Simulation summary

Formula & Space group & Method & Result & expt. \\
\hline
cubic barium dichloride & Fm$\bar{3}$m, cubic & PBEsol & E$_{form}$ -2.7 eV atom⁻¹ & BaCl2 (α, Pnma): formation enthalpy = -858.6 kJ/mol (298.15 K, solution calorimetry) \\
NiSi$_{2}$AsP$_{2}$ & Imm2, orthorhombic & PBEsol & magnetic moment 0.0 Bohr magnetons per atom & - \\
ZnNa$_{2}$GeO$_{4}$ & Pc, monoclinic & r2SCAN & magnetic moment 0.0 Bohr magnetons per atom & - \\
Ag$_{3}$CsTe$_{2}$ & C2/m, monoclinic & r2SCAN+rVV10 & volume 29 A^3/atom & - \\
LiPb3 & Pm-3m & anisotropic Eliashberg theory in r2SCAN & T$_{c}$ (anisotropic Eliashberg, r2SCAN) 6.6 K & - \\
NiMnAs$_{2}$ & P$\bar{3}$m1, trigonal & r2SCAN & E$_{form}$ -0.3 eV atom⁻¹ & - \\
HgAgNO$_{3}$ & Cm, monoclinic & HSE06+D3 & magnetic moment 0.0 Bohr magnetons per atom & - \\
Bi$_{3}$LaS$_{6}$ & Pmn2$_{1}$, orthorhombic & r2SCAN+rVV10 & E$_{form}$ -1.0 eV atom⁻¹ & - \\
Zr$_{5}$CSb$_{3}$ & P6$_{3}$/mcm, hexagonal & a learned potential, quasi-harmonic to first order, on a structure that the potential relaxed and DFT didn't & α$_{c}$ (300 K, MLIP) 12.8 ppm/K & - \\
GaNiNb$_{4}$ & P4/mcc, tetragonal & r2SCAN, from the Fermi surface & mean plasma energy ħω_p 2.44 eV & - \\
PtIrCsAs$_{2}$ & I$\bar{4}$m2, tetragonal & r2SCAN & magnetic moment 0.0 Bohr magnetons per atom & - \\
Na2Be4O5 & Cm & r2SCAN & magnetic moment 0.0 Bohr magnetons per atom & - \\
calcium yttrium oxoborate & Cm, monoclinic & DD-r2SCANH with spin-orbit coupling & DD-r²SCANH E$_{g}$(min. direct) − E$_{g}$(fundamental) 0.00 eV & - \\
thallium gallium ditelluride & I4/mcm, tetragonal & PBEsol, on the structure from r2SCAN+rVV10, of the electrons alone & n$_{PBEsol}$ 3.803; optical birefringence from the PBEsol functional 0.117 & - \\
ZnGeP$_{2}$S$_{6}$ & R3, rhombohedral & r2SCAN & magnetic moment 0.0 Bohr magnetons per atom & - \\
Hg$_{2}$As$_{3}$Br & C2/c, monoclinic & HSE06 & E$_{form}$ -0.2 eV atom⁻¹ & - \\